According to EAM (force field), NiAgCu₃ intermetallic [Imm2] ((001) plane strained biaxially by +3%) has a lowest optical-branch frequency at the BZ center (negative for an imaginary mode) of 82.84 1/cm.
According to PBEsol, ordered Sc₀.₅Al₀.₅N [P4/mmm] ((001) plane strained biaxially by +1.6%) has a lowest optical-branch frequency at the BZ center (negative for an imaginary mode) of 116.7 1/cm.
At the PET-OMat-S (machine-learned potential) level, the hafnium zinc carbide Hf₂ZnC [P6₃/mmc] shows a lowest optical-branch frequency at the BZ center (negative for an imaginary mode) of 35.01 1/cm.
According to PBEsol, Ga₃AlP₂Bi₂ [R3m] has a lowest optical-branch frequency at the BZ center (negative for an imaginary mode) of 25.68 1/cm.
At the PET-OMat-S (machine-learned potential) level, c-Zr3N4 [I-43d] (+2% biaxial strain in the (001) plane) shows a lowest optical-branch frequency at the BZ center (negative for an imaginary mode) of 109.6 1/cm.
According to PBEsol, ScGaAl [Pmma] has a lowest optical-branch frequency at the BZ center (negative for an imaginary mode) of 76.06 1/cm.
According to BEEF-vdW, ordered W₀.₅Mo₀.₅S₂ [P-6m2] (-2% [11-20] uniaxial strain) has a lowest optical-branch frequency at the BZ center (negative for an imaginary mode) of 16.40 1/cm.
At the HSE06 level, WPtAg intermetallic [P4/nmm] (+2.4% biaxial strain in (001), no Poisson relaxation) shows a lowest optical-branch frequency at the BZ center (negative for an imaginary mode) of 11.62 1/cm.
According to r2SCAN+D3(BJ)-ATM, CsCdSbCl₆ [P312] has a lowest optical-branch frequency at the BZ center (negative for an imaginary mode) of 22.25 1/cm, a ⟨ε_∞⟩ of 2.924, a direction-averaged n(0) of 1.710 and a n_e − n_o of -0.150.
According to HSE06, SrMgLaIn [P4mm] has a lowest optical-branch frequency at the BZ center (negative for an imaginary mode) of 76.79 1/cm.
According to SevenNet-l3i5 (machine-learned potential), YCuTl5 [P4/mmm] has a lowest optical-branch frequency at the BZ center (negative for an imaginary mode) of 32.67 1/cm.
At the r²SCAN level, PdIn intermetallic [P6₃/mmc] (keeping the AuIn lattice) shows a lowest optical-branch frequency at the BZ center (negative for an imaginary mode) of 91.14 1/cm.
According to PET-OMat-S (machine-learned potential), Ag2InGaTe4 [I-4] (at 8 GPa) has a lowest optical-branch frequency at the BZ center (negative for an imaginary mode) of -26.87 1/cm.
At the PBEsol level, Y₂H₂O₂SeS [Pm] shows a lowest optical-branch frequency at the BZ center (negative for an imaginary mode) of 40.62 1/cm, a ⟨ε_∞⟩ of 4.616 and a direction-averaged n(0) of 2.148.
According to r²SCAN, tantalum nitride [P-62m] ((0001) plane strained biaxially by +1.6%) has a lowest optical-branch frequency at the BZ center (negative for an imaginary mode) of 146.3 1/cm.
According to PBEsol, Mn2PdGe [P4/mmm] has a lowest optical-branch frequency at the BZ center (negative for an imaginary mode) of 145.9 1/cm.
According to AM05, the sodium lithium telluride NaLiTe [F-43m] has a lowest optical-branch frequency at the BZ center (negative for an imaginary mode) of 167.4 1/cm.
At the GFN1-xTB (tight binding) level, W₂MoS₅Te [Cm] shows a lowest optical-branch frequency at the BZ center (negative for an imaginary mode) of 86.97 1/cm.
At the PBEsol level, the cesium potassium gold chloride CsK₃AuCl₃ [Pm-3m] shows a lowest optical-branch frequency at the BZ center (negative for an imaginary mode) of 24.44 1/cm, a ⟨ε_∞⟩ of 2.739, a direction-averaged n(0) of 1.655 and a n_e − n_o of 0.000.
According to rVV10, the hafnium titanium selenide Hf₂TiSe₆ [R-3] ((0001) plane strained biaxially by +1.5%) has a lowest optical-branch frequency at the BZ center (negative for an imaginary mode) of 44.32 1/cm.
At the HSE06 level, Pd₂AuCu₃ intermetallic [P4/mmm] shows a lowest optical-branch frequency at the BZ center (negative for an imaginary mode) of 86.02 1/cm.
According to r²SCAN, the aluminum hafnium nitride AlHf₄N₄ [I4/m] (at 16 GPa) has a lowest optical-branch frequency at the BZ center (negative for an imaginary mode) of 131.7 1/cm.
According to PBEsol, the thallium tungsten oxide Tl₆WO₁₂ [R-3] (keeping the Sc₆WO₁₂ lattice) has a lowest optical-branch frequency at the BZ center (negative for an imaginary mode) of 70.00 1/cm.
According to PET-MAD-S 1.6 (machine-learned potential), Zr3Ti3Ge2As [P-62m] (-1% biaxial strain in the (0001) plane) has a lowest optical-branch frequency at the BZ center (negative for an imaginary mode) of 126.0 1/cm.
According to PBEsol, IrAg₇ intermetallic [Fm-3m] ((001) plane strained biaxially by -1.5%) has a lowest optical-branch frequency at the BZ center (negative for an imaginary mode) of 75.87 1/cm.
At the PET-OMat-S (machine-learned potential) level, Ba₃Sb₂O₈ [R-3m] ((0001) plane strained biaxially by -2.4%) shows a lowest optical-branch frequency at the BZ center (negative for an imaginary mode) of -42.87 1/cm.
At the N12 level, mohite (dicopper tin trisulfide) (+1% [001] uniaxial strain) shows a lowest optical-branch frequency at the BZ center (negative for an imaginary mode) of 58.35 1/cm.
At the PET-OMat-S (machine-learned potential) level, SrZnCu2As2 [P-3m1] shows a lowest optical-branch frequency at the BZ center (negative for an imaginary mode) of 37.72 1/cm.
According to r²SCAN, the calcium gold fluoride CaAuF₅ [P-1] has a lowest optical-branch frequency at the BZ center (negative for an imaginary mode) of 62.33 1/cm, a ⟨ε_∞⟩ of 2.269 and a direction-averaged n(0) of 1.506.
According to rVV10, SnSiSSe₃ [P3m1] (keeping the SnGeSSe₃ lattice) has a lowest optical-branch frequency at the BZ center (negative for an imaginary mode) of 27.53 1/cm.
According to MACE-MPA-0 (machine-learned potential), Ba₂Y₂LiAg₃ intermetallic [I4mm] (-1.5% strain along the [001] axis, no transverse cell relaxation) has a lowest optical-branch frequency at the BZ center (negative for an imaginary mode) of 41.65 1/cm.
At the PBEsol level, Ca4PCl5 [C2/m] (on the lattice of Ca4PBr5) shows a lowest optical-branch frequency at the BZ center (negative for an imaginary mode) of 57.63 1/cm, a ⟨ε_∞⟩ of 3.370 and a direction-averaged n(0) of 1.836.